r2SCAN+rVV10 run on orthorhombic Sr₂PdBi₃ [Pmm2] finished: interband ε2 (3 eV) = 9.7, interband ε2 (5 eV) = 6.0
r2SCAN run on hexagonal Zr₆InBi₂ [P-62m] finished: theoretical band gap with spin-orbit coupling = 0.00 eV